First-principles data

pristine Si(001)(2×1), reaction SiH3Cl(g) → SiH2Cl* + H* (dissociative adsorption) at facing atoms of two dimer rows (bare Si and bare Si), simulation cell of area 2.36 nm²; transition-state theory on HSE06-D3(BJ)//r²SCAN+rVV10 (remark: r2SCAN+rVV10 missed its lab check on barriers); log_10 r for barrier crossing from the gas phase (r in s⁻¹ per unoccupied site, p = 1 Torr, T = 600 °C): 4.4; log_10 r for barrier crossing from the gas phase (r in s⁻¹ per unoccupied site, p = 1 Torr, T = 800 °C): 4.0; log_10 r for barrier crossing from the gas phase (r in s⁻¹ per unoccupied site, p = 1 Torr, T = 1000 °C): 3.7
monoclinic (P21/c) HfO2 with Mg on 3.12% of the cation sites and compensating vacancies on 1.56% of the O sites, clamped to the polar phase's (001) plane at -3% biaxial strain, in its own lowest orientation, one quasi-random Hf31MgO63 cell; DFT (LDA) (remark: not checked against measurements); relative energy (polar Pca2_1 film = 0): -36.9 meV per formula unit
amorphous Ga2O3, O atom (bonded to 3 Ga; 3.87 Å from the defect) at interstitial H (charge -1; as H on metal; nearest metals Ga at 1.6 Å, Ga at 2.8 Å, Ga at 2.9 Å, Ga at 3.0 Å and Ga at 3.2 Å); DFT-r2SCAN (remark: such values missed their lab check; a learned potential made the glass; usually not the lowest form at this charge); ¹⁷O C_Q: 5.36 MHz; electric field gradient asymmetry parameter: 0.16
bare Cu(111), reaction Hf(NMe2)4 → Hf(NMe2)3* + NMe2* (Hf(NMe2)4 = tetrakis(dimethylamido)hafnium) at a full inhibitor layer of butylphosphonic acid (bound by BuPO3H2 → PC4H10O3* + ½ H2; 5.4 per nm²), less one molecule per cell,, 1.48 nm² cell; optB88-vdW//r²SCAN+rVV10 (remark: not checked against measurements; a surface atom is drawn up, over an unknown barrier; from a constrained structure, not a true saddle; the inhibitors move aside, over an unknown barrier; the reference layer relaxed to a lower form); saddle-point energy relative to the isolated reactants: 2.51 eV; activation energy from the adsorbed state: 3.25 eV
transition state of nitrogen in-diffusion at the (0001) surface of ruthenium, between the most stable adsorbed and absorbed (≤ 2.15 Å deep) states of N, at 1.7 atoms/nm²; rev-vdW-DF2; height of the nitrogen atom over the uppermost atoms of the pristine surface: -0.79 Å; closest nitrogen–ruthenium contact distance: 1.80 Å; Bader charge on N: -0.88 e
reaction Al(N(CH3)2)(EtCp)* → Al(N(CH3)2)* + (EtCp)* on Al-terminated RuAl(100); optB88-vdW//rev-vdW-DF2 (remark: this method puts whole depositions too far uphill); ΔE_rxn (species adsorbed separately): 0.17 eV
the gas-phase dissociation ZnMe(NMe2)⁺ → Zn(NMe2)⁺ + CH3; ωB97M-V//ωB97X-D3(BJ) (remark: not checked against measurements; a structure keeps a stray imaginary mode); D(0 K): 3.21 eV
single Cl atom on a pristine freestanding 1H-WS2 monolayer, at the transition state for permeation; rev-vdW-DF2 on r²SCAN+rVV10 geometries; total spin moment Ms: 1 Bohr magnetons
an isolated pair of neutral Ga and Ir atoms, lowest electronic state found, positive if the Ir end is positive; scalar-relativistic r²SCAN; electric dipole moment at an internuclear distance of 0.8 Å: -0.02 D; electric dipole moment at an internuclear distance of 0.9 Å: 0.04 D; electric dipole moment at an internuclear distance of 1 Å: 0.11 D; electric dipole moment at an internuclear distance of 1.1 Å: 0.27 D; electric dipole moment at an internuclear distance of 1.2 Å: 0.38 D; electric dipole moment at an internuclear distance of 1.3 Å: 0.21 D
the gas-phase ion-pair formation e⁻ + Mo(PhEt)(CO)2 → Mo(CO)2⁻ + PhEt⁺ + e⁻, PhEt: ethylbenzene; ωB97M-V//ωB97X-D3(BJ) (remark: not checked against measurements); Eth (thermochemical, 0 K): 10.56 eV
bare Ir(111), surface Ir atom (bonded to 9 Ir, and to Cl and Al of the adsorbate; 0.1 Å above the adsorbate-free surface's top heavy atom) beside the adsorbed product of the step AlCl3 → AlCl2* + Cl*, coverage 0.98 per nm²; r²SCAN on r²SCAN+rVV10 geometries (remark: the product may have lower forms); net Bader charge of the iridium atom in the ground state: 0.05 e; QTAIM charge of Ir in the presence of the core hole, including the hole's charge: -0.10 e
α-cristobalite SiO2 (101) with silanol number αOH = 4.9 nm⁻² (single silanols), N atom (in C6H14NSi; bonded to 2 C and Si; accepting an H bond from O) of the adsorbed product of the step O-H* + SiMe3(NC4H8) → O-SiMe2(NC4H8)* + CH4, surface coverage 0.61 nm⁻²; r²SCAN+rVV10 (remark: the product may have lower forms); length of the N–C bond: 1.48 Å; length of the N–Si bond: 1.76 Å; length of the hydrogen bond accepted from oxygen, measured between H and the acceptor: 1.58 Å; height above the topmost non-hydrogen atom of the adsorbate-free surface: 1.6 Å